Compound & System & Theory & Remark & Result \\
\hline
amorphous indium gallium zinc oxide with an atomic ratio of In:Ga:Zn = 3:1:2 & O atom (neighbours Zn at 1.95 Å (which has 4 O), In at 2.13 Å (5 O), In at 2.16 Å (5 O), In at 2.17 Å (6 O); 2.59 Å from the defect) at an O vacancy (charge 0; the missing O was bonded to 4 In; nearest metals In at 2.0 Å, In at 2.1 Å, In at 2.2 Å, In at 2.6 Å and Ga at 3.5 Å) & r2SCAN with a full core hole & such values missed their lab check; a learned potential made the glass; includes a lasting rearrangement of the glass & O K-edge XANES onset shift (same atom, with defect minus without) -0.27 eV; shift in the center of gravity of the O K-edge absorption relative to the same atom without the defect 0.05 eV \\
diamond(100)(2×1) with a single H on every dimer atom & etch step (*C)2(*CH)CH + HCl(g) → (*C)(*CH)CHCl + *CH (HCl breaking the C-C back bond), A_cell = 1.01 nm² & HSE06-D3(BJ)//r2SCAN+rVV10 with a CCSD(T) cluster correction & not checked against measurements & adsorption energy E_ads before reaction (negative = exothermic) -0.14 eV; energy of the product state with respect to the non-interacting reactants 3.44 eV \\
Si3N4 (amorphous, rearranged, with NH2 and NH) & one impact of a neutral 35 eV Ar atom, incidence ⊥ surface, N 1.12 Å off the incident axis at depth 4.2 Å, Si 0.41 Å off it at depth 5.2 Å, slab T = 0 K, depth from the top host atom (+ below, − above) & r2SCAN molecular dynamics & one trajectory, not a mean; a learned potential made the glass & slab kinetic energy at 256.9 fs 9.46 eV; slab kinetic energy at 297.4 fs 7.30 eV \\
short-circuited HfN(111)/Hf0.5Zr0.5O2(001)/HfN(111) capacitor with a polar Pca2_1 film and Hf-terminated electrodes & 8 cation planes thick, ordered alloy, rock-salt HfN strained to fit the film, abrupt single-domain model, polarization counted from cubic fluorite, polarized from bottom to top, with one O moved from the film's outermost layer into the electrode at the top interface, one per 79 Å², neutral cell, planes counted from the interface that the polarization points away from & r2SCAN+rVV10 & not checked against measurements; the electrode is strained by up to 5.3%; the film became distorted at an interface & shift of the local bands in cation layer 7 caused by the defect, measured from the Fermi energy 0.17 eV; shift of the local bands in cation layer 8 caused by the defect, measured from the Fermi energy 0.16 eV \\